Calculated properties

WNbS4, W(Nb)⁰ in a sheet, 36-atom cell, from the pure elements by DFT-PBE -> defect formation enthalpy ΔH_f 0.7 eV
MoNbC2 (P-3m1), Nb(Mo)⁰, 36-atom cell, from the pure elements by PET-OMat-S (machine-learned potential) -> defect formation enthalpy ΔH_f -0.3 eV
Bi4Se3Te3 (Cm), V(Te)⁰ (site 1 of 3), 30-atom cell, from the pure elements by r2SCAN+D3(BJ) -> defect formation enthalpy ΔH_f 1.8 eV
SnLiSc (F-43m), V(Sn)⁰, 24-atom cell, from the pure elements by TPSS (remark: doubtful: it includes the strain energy of another functional's geometry) -> defect formation enthalpy ΔH_f 3.5 eV
Al3InO6 (R3), V(In)⁰, 40-atom cell, from the pure elements by MACE-MPA-0 (machine-learned potential) -> defect formation enthalpy ΔH_f 6.9 eV
AlSc2N3 (Immm), Al(Sc)⁰, 30-atom cell, from the pure elements by PW91 (remark: doubtful: it includes the strain energy of another functional's geometry) -> defect formation enthalpy ΔH_f 1.7 eV
IrBa2O4 (I4/mmm), Ba(i)⁰, 35-atom cell, from the pure elements by DFT-PBE (remark: doubtful: it includes the strain energy of another functional's geometry) -> defect formation enthalpy ΔH_f 4.2 eV
ZnK4PAs (R3m), P(As)⁰, 28-atom cell, from the pure elements by SevenNet-l3i5 (machine-learned potential) -> defect formation enthalpy ΔH_f 0.2 eV
HfSiSe (P4/nmm), neutral Si vacancy, 24-atom cell, from the pure elements by DFT-PBEsol (remark: doubtful: it includes the strain energy of another functional's geometry) -> defect formation enthalpy ΔH_f 2.6 eV
MoTaS3Se (P3m1), V(Mo)⁰, 24-atom cell, from the pure elements by optB88-vdW (remark: doubtful: it includes the strain energy of another functional's geometry) -> defect formation enthalpy ΔH_f 5.2 eV
β-tin Si (I41/amd), neutral Si vacancy, 32-atom cell, from the pure elements by MACE-MPA-0 (machine-learned potential) -> defect formation enthalpy ΔH_f 0.8 eV [experiment: Si (Fd-3m): vacancy formation energy 4 eV (single crystal, approximate value, deduced from VH4 complex concentration, quenching of hydrogen-doped samples)]
AlGa4As4Sb (P1), Sb(Ga)⁰ (site 1 of 4), 30-atom cell, from the pure elements by DFT-r2SCAN (remark: doubtful: it includes the strain energy of another functional's geometry) -> defect formation enthalpy ΔH_f 2.6 eV
ZnHgTe2 (R3m), V(Te)⁰ (next to 3 Hg and 1 Zn), under +2.4% of biaxial strain in the (0001) plane ({111} on the underlying cubic axes), 28-atom cell, from the pure elements by DFT-PBE (remark: doubtful: it includes the strain energy of another functional's geometry) -> defect formation enthalpy ΔH_f 1.3 eV
FeVTe4 (P-6m2), neutral Fe vacancy, 24-atom cell, from the pure elements by PET-OMat-S (machine-learned potential) (remark: doubtful: it includes the strain energy of another functional's geometry) -> defect formation enthalpy ΔH_f 0.5 eV
β-LiAl (Fd-3m), neutral Li interstitial, 32-atom cell, Al-rich by rSCAN (remark: doubtful: it includes the strain energy of another functional's geometry) -> defect formation enthalpy ΔH_f 2.3 eV
cuprite Cu2O, V(Cu)⁰, 24-atom cell, Cu-rich by SevenNet-l3i5 (machine-learned potential) -> defect formation enthalpy ΔH_f 0.5 eV
RbBe2BO3F2 (R32), neutral F vacancy, 36-atom cell, from the pure elements by SevenNet-0+D3(BJ) (machine-learned potential) -> defect formation enthalpy ΔH_f 5.0 eV
SnGeSb2Te5 (Cm), neutral Li interstitial, 36-atom cell, from the pure elements by DFT-PBEsol -> defect formation enthalpy ΔH_f -1.7 eV
RuTaN (P4/nmm), V(Ru)⁰, 24-atom cell, from the pure elements by DFT-PBE -> defect formation enthalpy ΔH_f 0.5 eV
C15 Al2Sc (Fd-3m), V(Al)⁰, 24-atom cell, Sc-rich by DFT-r2SCAN -> defect formation enthalpy ΔH_f 1.3 eV
Ta2O5 (Cmmm), V(O)⁰ (site 1 of 3), 28-atom cell, Ta-rich by DFT-PBEsol -> defect formation enthalpy ΔH_f 1.8 eV
BiIn7 (P-6m2), V(In)⁰ (site 3 of 3), 24-atom cell, In-rich by DFT-r2SCAN (remark: doubtful: it includes the strain energy of another functional's geometry) -> defect formation enthalpy ΔH_f 0.3 eV
SrCaSi (Pnma), neutral Si vacancy, 24-atom cell, from the pure elements by DFT-r2SCAN -> defect formation enthalpy ΔH_f 3.0 eV
GeSi5C6 (P3m1), V(C)⁰ (site 4 of 6), 48-atom cell, from the pure elements by PBE+D3 (remark: doubtful: it includes the strain energy of another functional's geometry) -> defect formation enthalpy ΔH_f 4.2 eV
SrBa3Si8 (R32), Ba(i)⁰, 24-atom cell, from the pure elements by PET-OMat-S (machine-learned potential) -> defect formation enthalpy ΔH_f 3.2 eV
GeSiS4 (I-4), V(Si)⁰, 30-atom cell, from the pure elements by DFT-PBE -> defect formation enthalpy ΔH_f 3.5 eV
CdPb2S2Se (P3m1), V(S)⁰ (next to 6 Pb), 24-atom cell, from the pure elements by PET-OMAD-S (machine-learned potential) -> defect formation enthalpy ΔH_f 2.1 eV
Ag3Ca3P2As (P3), Ag(i)⁰, 27-atom cell, from the pure elements by rev-vdW-DF2 -> defect formation enthalpy ΔH_f 3.6 eV
Pt4Ti4Ge3Si (Amm2), V(Ge)⁰ (site 2 of 2), 24-atom cell, from the pure elements by DFT-r2SCAN (remark: doubtful: it includes the strain energy of another functional's geometry) -> defect formation enthalpy ΔH_f 3.9 eV
β-Ge3N4 (P6_3/m), V(N)⁰ (site 1 of 2), 28-atom cell, N-rich by MACE-MPA-0+D3(BJ) (machine-learned potential) -> defect formation enthalpy ΔH_f 2.2 eV
AlNaSi (P4/nmm), Na(Al)⁰, 24-atom cell, from the pure elements by SevenNet-0 (machine-learned potential) -> defect formation enthalpy ΔH_f 1.3 eV
Ge2Si (P3m1), neutral Si vacancy (site 1 of 2), 24-atom cell, Ge-rich by SevenNet-l3i5 (machine-learned potential) -> defect formation enthalpy ΔH_f 1.8 eV